Crystal	Symmetry	Theory	Calculated bandgap energy [eV]
tungsten molybdenum chromium carbide (WMoCr2C2)	Pm	PBEsol	0.0
C5H6O2	P2_1/c	B1WC	4.1